{"formula": "Pt5PdZn2", "sg": "Pbam, #55", "case": "Va_Pt (q = 0) (site 2 of 3), 32-atom cell", "xc": "r2SCAN", "electronic DOS in a window of about ±0.4 eV centered on the Fermi energy [states/eV per atom]": 0.755}